Simulation summary

compound  symmetry  method  result
cubic Cs₂F₆FeNa  Fm-3m  r2SCAN+U  electron density of states mass 38 m_e; effective density of conduction states at 300 K 5.8e+21 per cm³; distance to the next conduction band of its spin 0.00 eV; hole mass 11 m_e; hole density of states mass 10 m_e; effective density of valence states at 300 K 8e+20 per cm³
FrCeSe2  R-3m  r2SCAN+rVV10  electron density of states mass 4.0 m_e; effective density of conduction states at 300 K 2e+20 per cm³; distance to the next conduction band of its spin 0.00 eV; hole density of states mass 26 m_e; effective density of valence states at 300 K 3.2e+21 per cm³; distance to the next valence band of its spin 1.53 eV
YScN2  P4/mmm  DFT-r2SCAN  electron density of states mass 0.65 m_e; effective density of conduction states at 300 K 1.3e+19 per cm³; distance to the next conduction band 0.00 eV; hole mass 0.47 m_e; hole density of states mass 0.99 m_e; effective density of valence states at 300 K 2.5e+19 per cm³
monoclinic CH₄EuNaO₇P₂  P2₁/c  r2SCAN+rVV10  electron density of states mass 16 m_e; effective density of conduction states at 300 K 1.6e+21 per cm³; distance to the next conduction band of its spin 0.00 eV; distance to the conduction bottom of the other spin 3.88 eV; hole mass 39 m_e; hole density of states mass 13 m_e